DFT results

When V2AlC on F-terminated diamond(001) is calculated with r2SCAN meta-GGA, the interface energy is -2.09 J/m².
When a molybdenum mononitride contact on silicon (100) is calculated with r2SCAN meta-GGA, the interface energy is -0.02 J/m².
When an Yb3Si5 contact on germanium (100) is calculated with r2SCAN meta-GGA, the interface energy is -0.13 J/m².
When a Hf5Ga3 contact on AlGaAs2 (001) is calculated with r2SCAN meta-GGA, the interface energy is 0.26 J/m².